Calculated properties

| Formula | System | Theory | Remark | Share of the named motion in the band [%] |
|---|---|---|---|---|
| α-cristobalite SiO2(101) with 4.9 NH2 per nm² | band of the wag of NH2 bonded to Hf and Si (mixed with the rock of NH2 bonded to Si; Si-N stretch of NH2 bonded to Si; the lower in wavenumber of 2 such; one mode per cell) at the reacting site after the step N-H* + HfCl4 → N-HfCl3* + HCl, 1.6 nm² cell | r2SCAN+rVV10 | one of several forms of this termination; the product may have lower forms | 35 |